Simulation summary

1. (11-20) K4 Se1 Te1 surface in R-3m, #166, thickness t = 8.3 Å: MACE-MPA-0 (machine-learned potential) surface energy 0.25 J/m^2